[r²SCAN+rVV10] film of YTaO4(010) on LuTaO4(010): work of interfacial separation = 2.09 J/m², shortest distance across the interface = 2.29 Å, interface dipole potential = -0.28 eV
[r²SCAN+rVV10] film of YRh2(111) on WS2(0001) (remark: this method failed a lab check: work of separation): work of interfacial separation = 1.82 J/m²
[r²SCAN+rVV10] OsB2(110)/Au(111) interface: work of separation (WoS) = 2.49 J/m², work of adhesion W_ad (at most 2γ_metal) = 2.45 J/m², contact angle θ = 0 °, equilibrium interface separation d_eq = 2.09 Å
[r²SCAN+rVV10] film of FeRh(110) on Fe(110): work of interfacial separation = 5.50 J/m², shortest distance across the interface = 2.50 Å, contact potential difference Φ(FeRh) − Φ(Fe) = 0.02 eV
[r²SCAN+rVV10] film of LaCu2(10-10) on Nb3S4(10-10): work of interfacial separation = 1.97 J/m², shortest distance across the interface = 2.23 Å, contact potential difference Φ(LaCu2) − Φ(Nb3S4) = -1.04 eV
[r²SCAN+rVV10] film of Nb(100) on PbS(100) (remark: this method failed a lab check: work of separation): work of interfacial separation = 2.56 J/m²
[r²SCAN+rVV10] film of ZrN(100) on CuAlS2(101) (remark: this method failed a lab check: work of separation): work of interfacial separation = 1.24 J/m²
[r²SCAN+rVV10] P-3m1 PtSe2(0001) on I4/mmm Gd2BiO2(001): work of interfacial separation = 2.24 J/m², shortest distance across the interface = 2.88 Å, contact potential difference Φ(PtSe2) − Φ(Gd2BiO2) = 1.03 eV
[r²SCAN+rVV10] Ti-terminated TiB2(0001)/Ir(111) interface: work of separation (WoS) = 6.49 J/m², work of adhesion W_ad (at most 2γ_metal) = 5.81 J/m², contact angle θ = 0 °, equilibrium interface separation d_eq = 2.23 Å
[r²SCAN+rVV10] Mo2C(110)/Al(001) interface (remark: this method failed its lab check): work of separation (WoS) = 3.83 J/m², work of adhesion W_ad (at most 2γ_metal) = 2.39 J/m², contact angle θ = 0 °
[r²SCAN+rVV10] film of TaIr3(111) on hexagonal La(0001): work of interfacial separation = 3.76 J/m², shortest distance across the interface = 2.65 Å, contact potential difference Φ(TaIr3) − Φ(La) = 1.85 eV
[r²SCAN+rVV10] film of Al2TiO5(010) on rhombohedral InSe(0001): work of interfacial separation = 0.28 J/m², shortest distance across the interface = 3.12 Å, interface dipole potential = 0.04 eV
[r²SCAN+rVV10] film of TmMg(111) on Sc2C(0001): work of interfacial separation = 2.02 J/m², shortest distance across the interface = 3.16 Å, contact potential difference Φ(TmMg) − Φ(Sc2C) = -0.44 eV
[r²SCAN+rVV10] film of Ba2ZnSb2(010) on SrGd2O4(001): work of interfacial separation = 0.80 J/m², shortest distance across the interface = 2.57 Å, interface dipole potential = 0.34 eV
[r²SCAN+rVV10] film of GdSb(100) on Fe(100): work of interfacial separation = 1.66 J/m², shortest distance across the interface = 2.63 Å, contact potential difference Φ(GdSb) − Φ(Fe) = 0.28 eV
[r²SCAN+rVV10] film of BaNiO3(11-20) on SiC2N4(100): work of interfacial separation = 0.57 J/m², shortest distance across the interface = 1.63 Å, interface dipole potential = 0.00 eV
[r²SCAN+rVV10] Pnnm PtGe2(010) on I-42d CuBS2(110) (remark: this method failed a lab check: work of separation): work of interfacial separation = 0.91 J/m²
[r²SCAN+rVV10] Sr(111) on Mo2C(111) (ζ-Fe2N structure): work of separation (WoS) = 2.14 J/m², contact angle θ = 0 °, equilibrium interface separation d_eq = 1.92 Å
[r²SCAN+rVV10] P63/mmc PtSb(10-11) on I4/mmm Y2BiO2(103): work of interfacial separation = 1.43 J/m², shortest distance across the interface = 2.15 Å, contact potential difference Φ(PtSb) − Φ(Y2BiO2) = 1.39 eV
[r²SCAN+rVV10] Fm-3m La(111) on P6422 TaSi2(0001): work of interfacial separation = 3.09 J/m², shortest distance across the interface = 2.74 Å, contact potential difference Φ(La) − Φ(TaSi2) = -0.90 eV
[r²SCAN+rVV10] Fm-3m Ag(111) on P4/mbm Nb3B2(110): work of interfacial separation = 2.87 J/m², shortest distance across the interface = 2.68 Å, contact potential difference Φ(Ag) − Φ(Nb3B2) = -0.30 eV
[r²SCAN+rVV10] film of tetragonal YSi2(001) on hexagonal ZnS(10-10) [4H polytype] (remark: this method failed a lab check: work of separation): work of interfacial separation = 0.74 J/m²
[r²SCAN+rVV10] P63/mmc Ti3Al(10-10) on I41/amd Sn(100): work of interfacial separation = 2.90 J/m², shortest distance across the interface = 2.65 Å, contact potential difference Φ(Ti3Al) − Φ(Sn) = -0.51 eV
[r²SCAN+rVV10] P63mc InN(10-10) on Fm-3m ThO2(111): work of interfacial separation = 1.18 J/m², shortest distance across the interface = 2.21 Å, interface dipole potential = 0.81 eV